First-principles data

- 4H-SiC, complex formed by the O interstitial and the O interstitial, 4H polytype, charge +1, spin 1/2, about Cs symmetry, nucleus: C with 4 Si at 1.87 to 1.90 Å, 2.93 Å from the atom with the most spin, mean of 2 alike: PBEsol on HSE06 geometries (remark: this charge is never the stable one) carbon-13 contact hyperfine coupling 12.6 MHz, ¹³C anisotropic hyperfine parameter b (A∥ = a + 2b) 2.86 MHz, site spin magnetisation (Voronoi-cell integration) 0.025 electrons
- C [Fd-3m], Al on C's site, charge +1, spin 1, about C3v symmetry, nucleus: C with 4 C at 1.50 to 1.56 Å, 1.5 Å from the atom with the most spin, mean of 6 alike: DD-PBE0 on HSE06 geometries (remark: probably depends on the cell's size) carbon-13 contact hyperfine coupling -3.19 MHz, ¹³C anisotropic hyperfine parameter b (A∥ = a + 2b) 1.72 MHz, site spin magnetisation (Voronoi-cell integration) 0.023 electrons
- diamond cubic Si [Fd-3m], interstitial C next to interstitial O, charge +1, spin 1/2, about Cs symmetry, nucleus: C with 3 Si at 1.79 to 1.82 Å, part of the defect and with the most spin: HSE06 hybrid DFT (remark: sensitive to the k-mesh; rough, as it's sensitive to the k-mesh) carbon-13 contact hyperfine coupling 49.9 MHz, ¹³C anisotropic hyperfine parameter b (A∥ = a + 2b) 47.6 MHz